DFT results

1. hexagonal ZrB2 (zirconium boride) (#191), additional atom of beryllium, on a B site, having kicked out the B atom: r2SCAN meta-GGA Be magnetic moment 0 Bohr magnetons, V_rel 16.3 Å3, minimum Be-B distance 1.95 Å